Computed values

## gas-phase MoO2I2 + (CH3)2NNH2 ⟶ MoO2(CH3N(CH3)NH)I + HI
transition-state theory with Eckart tunneling on PBE0-D3(BJ)//ωB97X-D3(BJ) results
remark: the same calculation in ωB97M-V missed its lab check on rates
log10 of the high-pressure-limit rate constant (cm³ molecule⁻¹ s⁻¹) at 100 °C: -16.2
log10 of the high-pressure-limit rate constant (cm³ molecule⁻¹ s⁻¹) at 200 °C: -16.2
log10 of the high-pressure-limit rate constant (cm³ molecule⁻¹ s⁻¹) at 300 °C: -16.2
log10 of the high-pressure-limit rate constant (cm³ molecule⁻¹ s⁻¹) at 400 °C: -16.1

## 4H-carborundum in P63mc, #186, defect pair of a missing C atom and a substitutional vanadium impurity at the Si site, hh configuration (C at an h site, Si at an h site), magnetic moment 1 μB in charge state 0 and 0 μB in charge state -1
HISS results
remark: the spin is unsure; such values missed their lab check
spectral width of the emission at T = 0 K (e⁻ capture, initial q = 0): 0.41 eV

## cubic Mg3CdTe4 in P-43m, #215, Si_i, alloy with ordered site occupancies
HSE06 hybrid DFT results
remark: a lower state may be missing; a charge may not be stable; this method missed its lab check on levels
emission FWHM at room temperature for hole capture in charge state 0: 0.37 eV

## 2H-aluminium nitride, nearest-neighbor v_N–Hf_Al pair, total magnetic moment 2 μB for q = 0 and 1 μB for q = -1
DD-r2SCAN results
ΔQ in the one-dimensional configuration coordinate diagram (0/-1): 1.26 amu^½ Å
ΔR_max between charge states 0 and -1: 0.10 Å

## gas-phase reaction TaCl4(acac) → TaCl3(acac) + Cl, acac: acetylacetonato
a collision-limit estimate on CCSD(T)//PBE0-D3(BJ) results
remark: not checked against measurements; the program warned about an electronic state
upper-limit estimate of log10(k_∞ / s⁻¹) at T = 200 °C: -22.6
upper-limit estimate of log10(k_∞ / s⁻¹) at T = 300 °C: -15.6
upper-limit estimate of log10(k_∞ / s⁻¹) at T = 400 °C: -10.7

## α-cristobalite SiO2(101) at a hydroxyl coverage of 4.9 nm⁻² (one OH per silanol Si), reaction Al-O-H* + LaCp3 → Al-O-La(C5H5)2* + CpH (next cycle's ligand exchange; following O-H* + AlMe3 → O-AlMe2* + CH4 and then O-AlMe2* + H2O → O-AlMe(OH)* + CH4 and then O-AlMe(OH)* + H2O → O-Al(OH)2* + CH4; the grafted Al is bonded to one O and one OH of the surface), 1.63 nm² surface cell
r2SCAN+rVV10 results
remark: the reference surface relaxed to a lower form; the starting fragment isn't quite the equation's
final length of the La-O bond formed in the reaction: 2.52 Å

## wurtzite Zn0.67Mg0.33O doped with 16.7% Ca on the cation sites, stress-free, Zn24Mg16Ca8O48 SQS supercell, one configuration
r2SCAN+rVV10 results
remark: not checked against measurements
a-axis lattice parameter: 3.343 Å
cell parameter c: 5.143 Å

## loss of one F ligand from Al(N(CH3)2)F2* to form Al(N(CH3)2)F* and F* on NiAl(100) with Al termination
optB88-vdW//rev-vdW-DF2 results
remark: this method puts whole depositions too far uphill
ΔE_r (each adsorbed species calculated separately): 0.09 eV

## (111) face of bare platinum, ordered monolayer of the phosphonic acid C8H19O3P (R-PO(OH)2 → RPO3H* + ½ H2, R = octyl), 3.75 molecules/nm², 1 per cell
BEEF-vdW on rev-vdW-DF2 geometries results
remark: not checked against measurements
ΔE_rxn per molecule (vs uncoated surface + gas, negative if favourable): -0.83 eV
substrate workfunction (WF) before SAM deposition: 5.92 eV

## non-crystalline In–Ga–Zn oxide with [In]:[Ga]:[Zn] = 3:2:1, In atom (with a share of the trapped electrons; neighbours O at 2.09, 2.10, 2.22 and 2.22 Å; nearest metal Ga at 2.70 Å; 3.15 Å from the defect) at interstitial H (charge -1; as a hydroxyl; nearest metals Ga at 2.3 Å, In at 2.3 Å, In at 2.6 Å, In at 2.9 Å and Ga at 2.9 Å)
r2SCAN meta-GGA results
remark: a learned potential made the glass; it may ionize in a larger cell; metals trap two of the electrons, and in HSE06 such forms are almost never as stable as charge +1
s-electron gain inside the atomic sphere vs. the same atom with no defect: 0.07

## zinc-blende CdTe in F-43m, vacancy of Cd next to interstitial H, charge +1, Cs symmetry, local vibrational mode: the 3rd highest of 3 found about its light atoms, a bend or wag of H across its bond to Te
PBEsol at r2SCAN's lattice results
harmonic frequency calculated in the 64-atom host supercell with one k-point: 373 cm-1

## beta-trisilicon tetranitride, Pd_Si, charge -2, spin 1, about Cs symmetry, nucleus: Si with 4 N at 1.64 to 1.77 Å, 2.95 Å from the atom with the most spin, mean of 2 alike
DD-PBE0 on HSE06 geometries results
∫(ρ↑ − ρ↓) dV over the atom's Voronoi cell: 0.013 electrons

## H diffusion along the Σ19 (116)[1-10] symmetric tilt grain boundary in bcc Mo
DFT (PBEsol) results
remark: the same calculation in r2SCAN missed its lab check
ΔE_sub of H relative to the most stable H state there: 0.93 eV
energy of the H interstitial relative to the lowest-energy H configuration there: 0.00 eV

## Si(110) with H termination away from the reaction site, reaction CH3* + H* → CH4(g) (recombinative desorption) at two top atoms that face each other across a trough (Ge-CH3 and Ge-H), surface cell area 1.25 nm²
transition-state theory on r2SCAN+rVV10 results
remark: this method missed its lab check on barriers; a state with two lone dangling bonds may have a lower, spin-polarized form
base-10 logarithm of the rate constant (s⁻¹) at 400 °C, with the start of the path as the reference state: -4.3
base-10 logarithm of the rate constant (s⁻¹) at 600 °C, with the start of the path as the reference state: -0.3
base-10 logarithm of the rate constant (s⁻¹) at 800 °C, with the start of the path as the reference state: 2.2
base-10 logarithm of the rate constant (s⁻¹) at 1000 °C, with the start of the path as the reference state: 3.9

## gas-phase protolysis Ru(dmpd)2 + HI → Ru(dmpd)I + Hdmpd, Hdmpd: 2,4-dimethyl-1,3-pentadiene, dmpd: 2,4-dimethylpentadienyl
ωB97X-D3(BJ) results
r(Ru–I) for the bond formed in the first product: 2.55 Å
Ru–I Mayer bond order in the first product (new bond): 0.96
Hirshfeld charge of Ru in the first product: 0.33 e
H-C distance (new bond, second product): 1.10 Å
H-C Mayer BO (bond formed, product 2): 0.96

## wurtzite gallium(III) nitride, Rh_Ga, charge 0, spin 1, about C3v symmetry, nucleus: Rh with 4 N at 1.99 to 2.07 Å, part of the defect and with the most spin
PBEsol on HSE06 geometries results
∫(ρ↑ − ρ↓) dV over the atom's Voronoi cell: 1.127 electrons